compound, symmetry, system, theory, remark, result, expt.
Nb2Ni2In, P4/mbm, -, DFT-PBEsol, -, volume 15 Å³ per atom, -
zinc metastannate (ZnSnO3), I4/mcm, -, SevenNet-0 (machine-learned potential), -, formation energy -1.2 eV per atom, -
SrVAsO6, P312, -, DFT-r2SCAN, -, volume 13 Å³ per atom, -
Ga4Co4TaTi3, Pmm2, -, HISS, -, density of states within about 0.4 eV of the Fermi level 0.311 states/eV per atom; spin polarisation near the Fermi level 16.05 %; largest spin moment on one atom 2.062 μB, -
PbZrSi2O7, C2, -, DFT-HSE06, -, volume 13 Å³ per atom, -
Cd2Zn2HgSTe4, P1, "P1-ordered, unlike-pair fraction 56%", WC, -, calculated band gap 0.6 eV, -
K3NaCr2F12, P-4m2, -, DFT-r2SCAN, -, largest spin moment on one atom 1.950 μB, -
Au3PdNaC6N6, P312, under an applied pressure of 8 GPa, MACE-MPA-0 (machine-learned potential), -, volume 14 Å³ per atom, -
germanium disulfide (GeS2), P41212, -, DFT-PBEsol, -, hole mass (harmonic mean over directions) 0.773 m_e, -
dibarium trisilicate (Ba2Si3O8), C2/m, -, DFT-HSE06, -, calculated band gap 5.1 eV, -
Al6Zn2HfY3, R3m, -, DFT-PBEsol, -, density of states within about 0.4 eV of the Fermi level 0.612 states/eV per atom, -
CoFe3Hf4, P4/mmm, -, DFT-PBEsol, -, magnetic moment 0.1 μB per atom, -
Cd4Fe3Ru, P4/mmm, -, PET-OMat-S (machine-learned potential), doubtful: the cell is unstable against strain in DFT, elastic constant C11 87.37 GPa; elastic constant C12 121.3 GPa; elastic constant C13 86.86 GPa; elastic constant C33 152.8 GPa; elastic constant C44 56.28 GPa, -
Ir2RuZr, P4/mmm, -, optB88-vdW, -, elastic Debye temperature 375.8 K, -
copper aluminum ditelluride (CuAlTe2), Pmn21, -, DFT-PBEsol, -, elastic Debye temperature 232.0 K, "CuAlTe2 (chalcopyrite, I-42d): Debye temperature 303 K"
Ga2Ni, P4/mmm, -, DFT-PBEsol, -, volume 15 Å³ per atom, -